Q: What does HSE06 give for Ta2WAu (space group Ama2, orthorhombic) (remark: doubtful: it includes the strain energy of another functional's geometry)?
A: The mixing energy relative to W3Au and Ta3Au in the Pm-3n structure is -0.314 meV per atom.